rev-vdW-DF2 run on reaction AlCpCl2* → AlCpCl* + Cl* on Al/Cu-terminated η2-CuAl(001) (axes b < c < a) (remark: this method puts whole depositions too far uphill) finished: energy of reaction with all species adsorbed separately = 0.40 eV
ωB97M-V//r²SCAN+rVV10 run on α-cristobalite SiO2(101) with 4.9 single silanols per nm², reaction O-H* + Ni(iPr-amd)2 → O-Ni(iPr-amd)* + HiPr-amd (first ligand exchange; iPr-amd = N,N'-diisopropylacetamidinato), 1.63 nm² cell (remark: not checked against measurements; the path was followed in a higher electronic state) finished: energy of the adsorbed products relative to the separated reactants, before desorption = -1.91 eV, desorption energy of the volatile product = 1.50 eV
PBE0-D3(BJ) on r²SCAN+rVV10 geometries run on a-Hf2Si2O5N2, reaction Hf-N + H2 → Hf-H + H-N of one molecule with one Hf-N bond, one bond picked for low TS energy, r = 2.05 Å, attacked Hf coordination: 4 O + 1 N, leaving N coordination: 1 Si + 2 Hf (99°, 122° to the bond) (remark: the same calculation in r2SCAN+rVV10 missed its lab check on reaction energies; a learned potential made the glass; other bonds change too; the search is unsure in glasses with a metal; the attacked bond doesn't fully break) finished: ΔE_rxn (vs. free molecule + empty glass, negative = favourable) = -0.19 eV
r²SCAN+rVV10 run on TiN(111) with a full monolayer of NH in the next-layer N positions, reaction N-H* + TiF4 → N-TiF3* + HF (first ligand exchange), surface cell area 0.93 nm² (remark: not checked against measurements) finished: energy of the separated products relative to the separated reactants = -0.35 eV, energy of the adsorbed products relative to the separated reactants, before desorption = -0.72 eV, desorption energy of the volatile product = 0.37 eV